diamond cubic Si (space group Fd-3m), interstitial Os, charge 0, spin 1, about Td symmetry, nucleus: Si with 4 Si at 2.32 to 2.39 Å and 1 Os at 2.45 Å, 2.45 Å from the atom with the most spin, mean of 4 alike / DD-PBE0 on HSE06 geometries (remark: the isotropic part lacks core polarization) / A_iso(²⁹Si) -8.21 MHz / anisotropic part b of the silicon-29 hyperfine interaction (where A∥ = a + 2b) 4.89 MHz